First-principles data

DFT (r2SCAN) predicts that triclinic C3H9Li2NO7S (P-1, triclinic) has a r²SCAN energy gap without spin-orbit interaction of 5.86 eV.
DFT (r2SCAN) predicts that Tb2RuB6 (Pbam) has a plasma frequency of 1.61 eV, a square root of the mean-square Fermi velocity of 3.54 ×10⁵ m/s, an interconnect figure of merit ρλ of 73.1 ×10⁻¹⁶ Ω m², a plasma frequency along the direction where it is lowest of 1.19 eV, a Drude plasma energy (maximum over directions) of 1.80 eV and a ρ × λ (best axis) of 60.3 ×10⁻¹⁶ Ω m².
DFT (r2SCAN) predicts that cubic ZrRhPdZn (F-43m, cubic) has a Bader partial charge averaged over Zr sites of 1.73 e, a Bader partial charge averaged over Rh sites of -1.07 e, a Bader partial charge averaged over Pd sites of -0.87 e and a Bader partial charge averaged over Zn sites of 0.21 e.
DFT (r2SCAN) predicts that orthorhombic V12PdSi3 (Pmmm, orthorhombic) has a V/N of 13 A^3/atom.
r²SCAN with spin–orbit coupling predicts that monoclinic MnCo4Zn (C2/m, monoclinic) has a spin part of the magnetisation of 1.76 T.
DFT (r2SCAN) gives tetragonal Y5Ag4In (P4/mmm, tetragonal) a V/N of 24 A^3/atom.
DFT (r2SCAN) predicts that orthorhombic HfZnAl (Imma, orthorhombic) has a hafnium 5d occupation number per atom of 3.3, an occupied Hf 5d band centre relative to E_F of -1.71 eV, a zinc 3d occupation number per atom of 9.9, an occupied Zn 3d band centre relative to E_F of -7.54 eV, an aluminum 3p occupation number per atom of 2.8 and an occupied Al 3p band centre relative to E_F of -3.49 eV.
DFT (r2SCAN) predicts that hexagonal PaCuGe (P-6m2, hexagonal) has a reflectivity for light of wavelength 450 nm of 46 %, a reflectivity for light of wavelength 550 nm of 48 %, a reflectivity for light of wavelength 633 nm of 59 % and a reflectivity for light of wavelength 650 nm of 58 %.
r²SCAN+rVV10 gives monoclinic SO3 (P21/c, monoclinic) a shear modulus of 11.4 GPa, an E of 27.9 GPa, a negative ratio of transverse to axial strain of 0.23, a ρ_calc of 2.62 g cm⁻³, a bulk modulus (K) of 15.6 GPa and a Ranganathan–Ostoja-Starzewski anisotropy index of 1.7. As measured, SO3 (P21/c) has a density of 2.42 g/cm³ (asbestos-like form).
r²SCAN+rVV10 predicts that Ra4SbBr4 (C2/m) has a Fermi-level DOS projected onto Ra 6d orbitals (per eV per Ra atom) of 0.78, a Fermi-level DOS projected onto Sb 5s orbitals (per eV per Sb atom) of 0.025, a Fermi-level DOS projected onto Sb 5p orbitals (per eV per Sb atom) of 0.041 and a Fermi-level DOS projected onto Br 4p orbitals (per eV per Br atom) of 0.030.
DFT (r2SCAN) gives orthorhombic Sr2AuSi3 (Fmmm, orthorhombic) an elastic constant C44 of 38.5 GPa, an elastic constant C55 of 70.3 GPa and an elastic constant C66 of 38.2 GPa.
DFT (r2SCAN) gives orthorhombic Nb2Co3Ni3 (Pmmm, orthorhombic) a bare Drude plasma energy of 3.07 eV, a minimum principal-axis bare plasma energy ħω_p,min of 2.82 eV, a lowest bulk plasmon energy of 9.80 eV, a solar absorptance of an opaque sample of 36 %, a luminous transmittance of a 10 nm thick film of 8 % and an energy width ΔE of the hyperbolic window of 0.00 eV.
DFT (r2SCAN) predicts that orthorhombic Ca2Bi2O7 (Imma, orthorhombic) has an elastic constant C44 of 73.4 GPa, an elastic constant C55 of 62.5 GPa and an elastic constant C66 of 74.4 GPa.
DFT (r2SCAN) predicts that orthorhombic SmPtGe (Pmmn, orthorhombic) has a samarium 5d occupation number per atom of 2.1, an occupied Sm 5d band centre relative to E_F of -2.93 eV, a platinum 5d occupation number per atom of 9.0, an occupied Pt 5d band centre relative to E_F of -3.62 eV, a germanium 4s occupation number per atom of 1.4 and an occupied Ge 4s band centre relative to E_F of -9.05 eV.
DFT (r2SCAN) gives Y2RhCu (Amm2) an interband ε_2 at 0.5 eV of 39, an interband ε_2 at 0.75 eV of 41, an interband ε_2 at 1 eV of 28, an interband ε_2 at 1.25 eV of 34, an interband ε_2 at 1.5 eV of 22 and an interband ε_2 at 2 eV of 16.
DFT (r2SCAN) gives tetragonal Cu5InP (P4/mmm, tetragonal) a nearest-neighbour bond length d(Cu–P) of 2.34 Å, a smallest copper–copper separation d_min of 2.59 Å and a nearest-neighbour bond length d(Cu–In) of 2.69 Å.
DFT (r2SCAN) gives monoclinic Pd8Al2Ge (C2/m, monoclinic) an interband ε_2 at 3 eV of 9.9 and an interband ε_2 at 5 eV of 5.9.
r²SCAN+rVV10 shifted to the HSE06 gap gives monoclinic Tl3PmSm2S6 (C2/m, monoclinic) a refractive index n (λ → ∞) of 2.59, an electronic contribution to the dielectric constant of 6.71, a refractive index at a wavelength of 589 nm of 2.78, a birefringence in the long-wavelength limit of 0.043, a birefringence at 589 nm of 0.056 and a lowest photon energy with direct absorption coefficient α_dir ≥ 1 μm⁻¹ of 3.01 eV.
DFT (r2SCAN) gives tetragonal Yb2Pt2Pb (P4/mbm, tetragonal) a mean Yb Bader volume of 15.3 Å3, a mean Pt Bader volume of 26.1 Å3 and a mean Pb Bader volume of 28.1 Å3.
r²SCAN+rVV10 gives monoclinic RbK2US4 (P2/m, monoclinic) a calculated minimum vertical gap between the valence and conduction bands of 1.12 eV and a calculated E_g^SOC of 0.81 eV.
DFT (r2SCAN) predicts that V3Co4Ga (P4/mmm) has an absolute value of the nuclear quadrupole coupling constant of gallium of 2.57 MHz and a Ga NQR frequency ν_NQR (highest line) of 1.29 MHz.
DFT (r2SCAN) predicts that orthorhombic Y3GaO6 (Cmc21, orthorhombic) has a Bader partial charge averaged over Y sites of 2.24 e, a Bader partial charge averaged over Ga sites of 1.85 e and a Bader partial charge averaged over O sites of -1.43 e.
DFT (r2SCAN) gives Mg6In2Al (C2/c) an indium 5s occupation number per atom of 1.7, an occupied In 5s band centre relative to E_F of -5.45 eV, an indium 5p occupation number per atom of 3.2, an occupied In 5p band centre relative to E_F of -2.66 eV, an aluminum 3p occupation number per atom of 3.2 and an occupied Al 3p band centre relative to E_F of -2.56 eV.
r²SCAN+U gives tetragonal Bi2CoFeO6 (P4mm, tetragonal) a net magnetic moment μ of 0.0 Bohr magnetons per atom.
DFT (r2SCAN) gives monoclinic Ca3Pu2TaN6 (C2/m, monoclinic) a plasma frequency of 1.31 eV, a square root of the mean-square Fermi velocity of 1.55 ×10⁵ m/s, an interconnect figure of merit ρλ of 56.8 ×10⁻¹⁶ Ω m², a plasma frequency along the direction where it is lowest of 0.89 eV, a Drude plasma energy (maximum over directions) of 1.88 eV and a ρ × λ (best axis) of 29.6 ×10⁻¹⁶ Ω m².
DFT (r2SCAN) predicts that trigonal Sc2Rh3Sn (P-3m1, trigonal) has a bare Drude plasma energy of 3.75 eV, a minimum principal-axis bare plasma energy ħω_p,min of 3.58 eV, a lowest bulk plasmon energy of 13.49 eV, a solar absorptance of an opaque sample of 49 %, a luminous transmittance of a 10 nm thick film of 35 % and an energy width ΔE of the hyperbolic window of 0.00 eV.
r²SCAN+U predicts that monoclinic Sr2CrF8 (C2/m, monoclinic) has an absolute value of the nuclear quadrupole coupling constant of chromium of 29.6 MHz and a Cr NQR frequency ν_NQR (highest line) of 16.4 MHz.
DFT (r2SCAN) gives Hf2AuP (R-3m) a hafnium 5d occupation number per atom of 3.1, an occupied Hf 5d band centre relative to E_F of -3.07 eV, a gold 5d occupation number per atom of 9.5, an occupied Au 5d band centre relative to E_F of -5.17 eV, a phosphorus 3p occupation number per atom of 3.7 and an occupied P 3p band centre relative to E_F of -4.49 eV.
DFT (r2SCAN) gives orthorhombic YbCd3O4 (Cmmm, orthorhombic) an interband ε_2 at 3 eV of 0.42 and an interband ε_2 at 5 eV of 3.8.
DFT (r2SCAN) predicts that PdAg2Zn (P4/mmm) has a mean interband ε″ (800–2500 nm) of 31.
DFT (r2SCAN) predicts that hexagonal BaCu2Ga (P63/mmc, hexagonal) has a wavelength of the reflectance dip of 400 nm and a reflectance R(λ_dip) of 23 %.
r²SCAN+rVV10 shifted to the HSE06 gap gives C10H10O4 (P-1) a refractive index at 589 nm at 46° to the c axis of 1.50, a refractive index at 589 nm in a direction 31° from the a axis of 1.83 and a refractive index at 589 nm for light polarized at 28° to b of 1.92.